{"formula": "Mg6In2N", "sg": "P4/mmm", "xc": "DFT-r2SCAN", "r2SCAN λ⟨ω²⟩ with spin-orbit correction where applied [meV²]": 200, "ω_log (r2SCAN, with any SOC correction) [meV]": 17.7}